trigonal Ru₃TiAl₂ in P3̄m1, trigonal by DFT (PBE) (remark: doubtful: it includes the strain energy of another functional's geometry) → formation energy referenced to the Pm3̄m phases of RuAl and RuTi -48.24 meV per atom